- interstitial H near the interface of amorphous Al2O3 on β-Ga2O3(-201), 0.0 Å into the β-Ga2O3 from interface 2, bonded to 1 O at charge +1, bonded to 1 Ga at charge -1: HSE06 (remark: one site in one model; a metastable level; the H stays a proton, with its electrons on the stack's own atoms; its depth differs with its charge; this method missed its lab check; includes rebonding) vertical level above valence band of β-Ga2O3 (charge -1 to 0) 0.79 eV, relaxation energy after the vertical transition (charge -1 to 0) 2.16 eV, mass-weighted displacement ΔQ between the charge states (0/-1) 4.9 amu^½ Å